Simulation summary

formula & symmetry & case & theory & ΔE$_{sub}$ [eV] \\
\hline
ZrSn$_{3}$S$_{4}$Se$_{4}$ & C2/m & Sb substituting for S (next to 3 Sn), 1-in-8 replacement & r²SCAN & 1.10 \\